Q: What does r2SCAN+rVV10 give for hexagonal BN (biaxially strained by -0.75% in the (0001) plane)?
A: The energy relative to the unstrained cell is 3.789 meV/atom and the mean in-plane stress, positive in tension is -8.809 GPa.

Task: estimate the GFN1-xTB (tight binding) result for NbTi5C2N2 (space group C2) (biaxially strained by +2% in the (001) plane).
Answer: energy relative to the unstrained cell 8.969 meV/atom and mean in-plane stress, positive in tension 6.607 GPa